Calculated properties

| Compound | Case | Method | Remark | Shortest F_ads–In_surf bond distance [Å] | Largest change in Xe-F bond length on adsorption [Å] |
|---|---|---|---|---|---|
| XeF₂ adsorbate on a hydroxylated In₂O₃(111) surface (bixbyite structure) with a bridging OH coverage of 3.4 per nm² | molecular adsorbate, areal density 0.56 nm⁻² | r2SCAN+rVV10 | at best metastable, as a reacted form is lower in r2SCAN+rVV10 | 2.42 | 0.049 |